crystal  space group  method  hole effective mass (harmonic mean over directions) [m_e]
Sr3TiPbO7  I4mm  PBEsol  0.591